Computed values

formula & space group & case & functional & remark & result \\
\hline
RuPt5Pd4 & P4/mmm & - & r²SCAN & - & density of states within about 0.2 eV of the Fermi energy 1.505 states/eV per atom \\
monoclinic CuZnP$_{2}$O$_{7}$ & C2 & substitutional N impurity at the O site (site 1 of 4), 1 in 28 & HSEsol & - & computed HOMO-LUMO gap 1.941 eV; total magnetization of the cell 5 μB; largest atomic spin magnetic moment 0.811 μB \\
cubic CoZnSb & F$\bar{4}$3m & - & MS-PBEl & - & density of states within about 0.4 eV of the Fermi energy 0.720 states/eV per atom \\
rhombohedral La$_{2}$ZnVO$_{6}$(11$\bar{2}$0) & R$\bar{3}$ & 8.4 Å film & r2SCAN+D3(BJ) & - & computed bandgap 0.88 eV \\
monoclinic In$_{3}$AlAs$_{2}$Sb$_{2}$ & Cm & substitutional Ge impurity at the Sb site (site 1 of 4), 1 in 8 & HSE06 & - & computed HOMO-LUMO gap 0.000 eV \\
Ni5Ge & Cmme & - & MACE-MPA-0 (machine-learned potential) & without LO-TO splitting & top zone-centre optical mode 272 cm-1 \\
Ba4As & I4/m & neutral As vacancy, 25-atom cell & r²SCAN & - & density of states within about 0.4 eV of the Fermi energy 1.052 states/eV per atom \\
orthorhombic BaCa$_{2}$Zn$_{11}$ & Immm & - & vdW-DF-cx & - & atomic volume 18.6 Å³ per atom \\
monoclinic CsRhS$_{2}$ & C2/m & - & M05 & - & computed bandgap 2.89 eV \\
HfMoO4 & I41/amd & (110) surface, 7.0 Å film & N12 & doubtful: it includes the strain energy of another functional's geometry & surface energy σ 1.32 J/m2 \\
cubic calcium hexafluorotitanate(0 0 1) & Fm$\bar{3}$m & 8.2 Å film & r²SCAN & - & E$_{vac}$ − E$_{VBM}$ 10.01 eV \\
tetragonal Cs$_{2}$TaClBr$_{5}$ & I4mm & substitutional S impurity at the Cl site, 1 in 4 & PET-OMAD-S (machine-learned potential) & - & substitutional energy 0.19 eV \\
monoclinic Ca$_{2}$HfTaN$_{4}$ & P2/m & - & r²SCAN & - & density of states within about 0.4 eV of the Fermi energy 0.197 states/eV per atom \\
monoclinic HfTi$_{3}$V$_{2}$Ta$_{4}$C$_{10}$ & Pm & - & PBEsol & - & density of states within about 0.4 eV of the Fermi energy 0.332 states/eV per atom; energy of mixing ΔE$_{mix}$ (reference states: Ti$_{2}$VTa$_{2}$C$_{5}$ and Hf$_{2}$VTa$_{2}$C$_{5}$, both in space group R3m) 7.400 meV/atom \\
tetragonal Pt$_{2}$AgGa & P4/mmm & substitutional Al impurity at the Ga site, 1 in 8 & HISS & - & density of states within about 0.4 eV of the Fermi energy 0.196 states/eV per atom \\
tetragonal triuranium silicide & I4/mcm & substitutional Ge impurity at the Si site, 25% Ge & r²SCAN & - & lattice parameter a 5.970 Å; cell length c 8.557 Å; doped-site bond distance d$_{avg}$, averaged over the 12 nearest neighbours 3.021 Å; volume change per atom 0.748 % \\